{"formula": "gaseous Pd(O2CH)2⁺", "case": "doublet, cation of: bis(formato)palladium", "xc": "ωB97X-D3(BJ)", "stockholder (Hirshfeld) charge on Pd [e]": 1.13, "Hirshfeld charge on each formato ligand [e]": -0.07, "Hirshfeld ρs(Pd)": 0.87, "Hirshfeld spin population on each formato ligand": 0.06}